DFT results

Calculations on antipolar orthorhombic (Pbca) Hf0.5Zr0.5O2 with Pb on 9.38% of the cation sites and compensating vacancies on 4.69% of the O sites (stress-free, one quasi-random Zr15Hf14Pb3O61 cell) with r2SCAN+rVV10 yield a mean net Bader charge of Pb of 1.36 e, a mean net Bader charge of Hf of 2.71 e, a mean net Bader charge of Zr of 2.68 e and a mean net Bader charge of O of -1.35 e.